- free-standing Hf0.5Zr0.5O2 slab (parent phase: polar orthorhombic Pca21, orientation: (001), cation layers: 4), slab with 2 O replaced per side in a 26 Å² cell (2 F per replaced atom), c as the polar axis, Hf planes alternating with Zr planes, positive/negative faces defined as cut: r2SCAN+rVV10 (remark: not checked against measurements; the film left that phase as it relaxed, and what it became depends on the search) mean bond length of F bound to 2 cations (at the polarization's positive face) 2.11 Å, mean Bader charge of F bound to 2 cations (at the polarization's positive face) -0.75 e, mean bond length of O bound to 3 cations (at the polarization's positive face) 2.07 Å, mean Bader charge of O bound to 3 cations (at the polarization's positive face) -1.29 e
- unsupported (-101) nanosheet comprising 8 cationic layers of m-ZrO2 (P21/c), F substituted for O at 2 F per O, 3 O replaced per 35 Å² on each face: r2SCAN+rVV10 (remark: not checked against measurements) mean bond length of F bound to 2 cations (inside the film) 2.21 Å, mean Bader charge of F bound to 2 cations (inside the film) -0.80 e